Calculated properties

With ωB97M-V//r2SCAN+rVV10, we obtain for N2O on Si(100)-(2×1) with each dimer atom capped by a single F (coverage 0.85 per nm², reacted: split into N2 (unbound) and O (on Si), 1 N-O bond opened) (remark: not checked against measurements; other products may be lower) an energy change on reactive adsorption of the gas-phase molecule (negative if exothermic) of -5.97 eV. Calculations on atomic H adsorbed on amorphous SiO2 with 2.1 OSiMe3 and 2.1 OH per nm² (coverage 0.69 per nm², reacted: CH4 (with CH3 from the surface, unbound)) with rev-vdW-DF2//r2SCAN+rVV10 (remark: not checked against measurements; one small patch, and a learned potential made the glass; the surface is metastable, as it has a lower form; other products may be lower) yield an energy change on reactive adsorption of the gas-phase molecule (negative if exothermic) of -0.98 eV.